First-principles data

HfN [P63/mmc], -0.5% biaxial strain in the (0001) plane
functional: PW91
remark: doubtful: it includes the strain energy of another functional's geometry
E(ε) − E(0): 5.387 meV per atom

Cs2SnBr3I3 [Fmm2], (001)-plane biaxial strain: +2.25%
functional: GGA-PBE
E(ε) − E(0): 1.203 meV per atom
avg. in-plane stress (+ = tension): 0.194 GPa

Mn2GeMoO7 [Cm], (001)-plane biaxial strain: -1%
functional: PET-OMat-S (machine-learned potential)
E(ε) − E(0): 1.347 meV per atom
avg. in-plane stress (+ = tension): -1.513 GPa

Al2O3 [R3m], under biaxial strain of +1.5% in the (0001) plane, other dimensions fixed
functional: r²SCAN
E(ε) − E(0): 7.855 meV per atom
avg. in-plane stress (+ = tension): 8.969 GPa

SrMn2BiO6 [I4mm], -3.6% uniaxial deformation along [100], cell otherwise fixed
functional: r²SCAN
remark: doubtful
E(ε) − E(0): 14.76 meV per atom

LiCuBr2 [P-4m2], -1.5% biaxial strain in the (001) plane
functional: PBE+D3
remark: doubtful: it relaxed to a cell whose proportions differ from the given one's by over 8%
E(ε) − E(0): 0.342 meV per atom
avg. in-plane stress (+ = tension): -0.170 GPa

K4ZnBiAs [R3m], (10-10)-plane biaxial strain: -0.5%
functional: GGA-PBE
E(ε) − E(0): 0.193 meV per atom
avg. in-plane stress (+ = tension): -0.150 GPa

ordered Cd0.25Zn0.75S [Pm], (100)-plane biaxial strain: -2.4%
functional: Stillinger-Weber (force field)
E(ε) − E(0): 10.93 meV per atom
avg. in-plane stress (+ = tension): -3.521 GPa

Ag3BO3 [R-3c], (0001)-plane biaxial strain: -0.75%
functional: GGA-PBE
E(ε) − E(0): 0.192 meV per atom
avg. in-plane stress (+ = tension): -0.357 GPa

HfV2TiSi8 [Cm], (001)-plane biaxial strain: +1%
functional: MACE-MPA-0 (machine-learned potential)
E(ε) − E(0): 1.874 meV per atom
avg. in-plane stress (+ = tension): 2.075 GPa

PbB2GeO6 [R-3], (0001)-plane biaxial strain: -1%
functional: GGA-PBE
E(ε) − E(0): 1.973 meV per atom
avg. in-plane stress (+ = tension): -2.593 GPa

ordered Na0.5Li0.5C [C2/c], (001)-plane biaxial strain: +1.5%
functional: GGA-PBE
E(ε) − E(0): 1.042 meV per atom
avg. in-plane stress (+ = tension): 0.840 GPa

defect chalcopyrite HgGa2S4, +2% uniaxial deformation along [001], cell otherwise fixed
functional: CHGNet 0.3.0 (machine-learned potential)
E(ε) − E(0): 1.131 meV per atom
stress along the uniaxial loading direction (positive for tension): 0.736 GPa

AgI-IV, under biaxial strain of +3% in the (001) plane, other dimensions fixed
functional: GFN1-xTB (tight binding)
remark: doubtful: it relaxed to a cell whose proportions differ from the given one's by over 8%
E(ε) − E(0): 4.937 meV per atom
avg. in-plane stress (+ = tension): 0.793 GPa

CdZnSSe [P3m1], (0001)-plane biaxial strain: +1%
functional: PET-OMat-S (machine-learned potential)
E(ε) − E(0): 1.461 meV per atom
avg. in-plane stress (+ = tension): 0.933 GPa

InTe [I4/mcm], +3% biaxial strain in the (001) plane
functional: SevenNet-l3i5 (machine-learned potential)
E(ε) − E(0): 4.930 meV per atom
avg. in-plane stress (+ = tension): 0.737 GPa